Calculated properties

formula; symmetry; system; method; remark; result
In3GaPSb3; R3m; neutral Ga interstitial, 32-atom cell; r²SCAN; -; electronic density of states near the Fermi level (within about 0.4 eV) 0.144 states/eV per atom
C3Hf2V; I4/mmm; (110) facet, 6.7 Å film; r²SCAN; -; work function φ 3.59 eV
CdHg2SeTe2; Cmc21; (010) facet, 11.7 Å film; GGA-PBEsol; -; calculated smallest valence-to-conduction band gap at the same k-point 0.596 eV
Ag2In3Sn2; C2/m; -; HSEsol+SOC; -; calculated energy gap 0.00 eV
AsCa2H; P4/nmm; (001) facet, 8.1 Å film; N12; -; E_vac − E_CBM 1.24 eV
Cu3Si2; R-3m; (10-11) facet, 9.3 Å film; r²SCAN; -; work function φ 4.60 eV
HfTa3Si2; Fmm2; (110) surface, 4.4 Å film; HISS+SOC; -; work function φ 4.09 eV
Au2TiZn2; Cmcm; -; r²SCAN; -; "lattice constant a 4.222 Å; lattice parameter b 17.39 Å; unit-cell edge length c 4.317 Å; ρ 12.00 g/cm³; mean distance to the closest neighbouring atom 2.689 Å; shortest interatomic distance d_min 2.678 Å"
cubic CaO3Si perovskite; -; vanadium-for-Si substitution, 1 in 8; r²SCAN; -; "lattice constant a 3.601 Å; average distance from the dopant site to its 6 nearest neighbors 1.883 Å; lattice volume change on a per-atom basis 2.558 %"
AlO6Sr2Zr; Fm-3m; Ti_Zr, 1 in 4; HSEsol; doubtful: the cells may be in different spin or electronic states, so their differences needn't come from the stated change; electronic density of states near the Fermi level (within about 0.4 eV) 0.227 states/eV per atom
AgCa4Mg; P4/mmm; Cd_Ag, 1 in 4; HSE06; -; electronic density of states near the Fermi level (within about 0.4 eV) 0.751 states/eV per atom
Au3Cu2; Immm; -; GGA-PBEsol; -; volume per atom 14.8 A^3/atom